{"compound": "bare TiN (100) substrate", "system": "surface Ti atom (bonded to 5 N, and to Si of the adsorbate; 0.1 Å below the adsorbate-free surface's top heavy atom) beside reacted SiCl4 (split into Cl3Si (on Ti) and Cl (on Ti)), coverage 0.86 per nm²", "method": "r²SCAN on r²SCAN+rVV10 geometries", "remark": "other products may be lower", "Bader charge of Ti (ground state) [e]": 1.80, "Bader charge of Ti (with the core hole, counting its charge) [e]": 1.42}